Calculated properties

| compound | symmetry | case | theory | result |
|---|---|---|---|---|
| HfNbN | P4/nmm | - | PET-OMat-S (machine-learned potential) | lowest optical phonon at the zone centre (negative if imaginary) 117.1 cm⁻¹ |
| PbTe2 | I4/mcm | - | r2SCAN meta-GGA | volume 33.6 Å³/atom |
| ordered WMn2Ge0.5Si0.5 | P4/mmm | - | GGA-PBEsol | formation energy -0.19 eV/atom |
| tetragonal Nb5Ge3 | - | +0.5% biaxial strain in the (100) plane | r2SCAN meta-GGA | volume 16.9 Å³/atom |
| NiSiS | Pca2_1 | - | PBEsol+DMFT | largest lasting moment of a d shell in the paramagnet 0.015 μB; largest instantaneous moment of a d shell 1.021 μB |
| Ta6MoW4Ir | Imm2 | - | GGA-PBEsol | formation energy -0.23 eV/atom |
| Mg2MoInO6 | R3 | +2% biaxial strain in the (0001) plane | DFT-LDA | largest spin moment on one atom 0.686 μB |
| V5Al2C3 | R-3m | +3% shear strain between [1-100] and [11-20] | HISS | density of states within about 0.2 eV of the Fermi level 0.355 states/eV per atom |
| ZrRuOsAl | F-43m | on the lattice of ZrRuFeAl | GGA-PBEsol | mean distance to the nearest neighbour 2.650 Å; mean distance from the Os site to its 8 nearest neighbours 2.650 Å |
| Zr4GeC2Se | P-6m2 | - | MACE-MPA-0 (machine-learned potential) | elastic constant C44 95.81 GPa; Poisson's ratio (Hill average) 0.263; longitudinal speed of sound in a polycrystal 6.207 km/s; transverse speed of sound in a polycrystal 3.520 km/s; elastic Debye temperature 456.9 K |
| YSc4GaN6 | P3m1 | on the lattice of YSc4InN6 | optB88-vdW | calculated band gap 0.37 eV |
| Cr2In2C | P6_3/mmc | on the lattice of Mo2In2C | GGA-PBEsol | mean distance to the nearest neighbour 2.403 Å; mean distance from the Cr site to its 3 nearest neighbours 2.026 Å |